First-principles data

OH-terminated α-cristobalite SiO2(101) bearing 4.9 single Si–OH groups per square nanometer, N atom (in Cl2H2NZr; bonded to 2 H and Zr; accepting an H bond from O) of the adsorbed product of the step O-ZrCl3* + NH3 → O-ZrCl2(NH2)* + HCl (earlier: ZrCl4 binds at O-H and loses Cl as HCl), adsorption density 0.61 nm⁻² | HSE06 ΔSCF on r2SCAN+rVV10 geometries (remark: its lab check passed, but had no case like this; the product may have lower forms) | E_B(N 1s) (adsorbate-free surface E_vac = 0, calibrated to one experimental line) 403.88 eV
β-Si3N4(0001) with 6.0 NH2 and 6.0 NH per nm², surface N atom (bonded to H and Si, and to Si of the adsorbate; donating an H bond to N; level with the adsorbate-free surface's top heavy atom) beside the adsorbed product of the step N-Si(SiCl3)Cl2* + NH3 → N-Si(SiCl3)Cl(NH2)* + HCl (earlier: Si2Cl6 binds at N-H and loses Cl as HCl; SiCl3 = trichlorosilyl), coverage 0.67 per nm² | PBEsol ΔSCF on r2SCAN+rVV10 geometries (remark: its lab check passed, but had no case like this; the product may have lower forms) | E_B(N 1s) (adsorbate-free surface E_vac = 0, calibrated to one experimental line) 401.62 eV | XPS chemical shift of N 1s from the substrate component 1.07 eV